DFT results

Compound & Symmetry & System & Functional & Result \\
\hline
CrMoB$_{2}$ & Amm2 & - & mBEEF & formation energy from the elements -0.33 eV per atom \\
Li3CeSb2 & P-3m1 & - & WC & cell volume per atom 21.7 Å3/atom \\
AlB$_{4}$N$_{3}$P$_{2}$ & R3m & - & PET-MAD-S 1.6 (machine-learned potential) & softest optical mode frequency at q = 0 (negative if unstable) 160.7 cm^-1 \\
anti-La2O3-type magnesium nitride & - & biaxially strained by +1.5% in the (11-20) plane & TM & m$_{e}$* 0.17 m₀ \\
SrCa5Te6 & C2/m & - & DFT-r2SCAN & theoretical direct gap E$_{g}$,dir 2.679 eV \\
Fe$_{5}$PdNi$_{6}$ & Cmmm & -1.5% strain applied along the [100] axis & EAM (force field) & strain energy E$_{s}$ 0.458 meV/atom; σ (uniaxial, tension positive) -0.784 GPa \\
Sr$_{2}$FeIr$_{4}$Ge$_{3}$ & P-4m2 & -1.5% strain applied along the [110] axis & PET-OMat-S (machine-learned potential) & cell volume per atom 18.8 Å3/atom \\
Nb$_{3}$NiO$_{8}$ & Cm & - & PBEsol+DMFT & max. long-lived d moment (PM state) 1.874 μB; maximum instantaneous local moment of a d shell 1.915 μB \\